Computed values

PBEsol + dilute-defect thermodynamics predicts that Os₂Al₃ (I4/mmm) (0.2 at.% Al-rich) (remark: the same calculation in r2SCAN missed its lab check on diffusion in compounds; a lower path may exist; uses lower magnetic states in which it wasn't relaxed) has an in-plane (⟂ c) effective diffusion activation energy at 300 °C, Os vacancy mechanism, including formation and migration terms of 3.39 eV, a Q_eff for basal-plane diffusion via divacancies at 300 °C, E_f + Em of 4.67 eV and an effective activation energy of diffusion perpendicular to the c axis at 300 °C, Os interstitial mechanism, formation and migration included of 7.79 eV.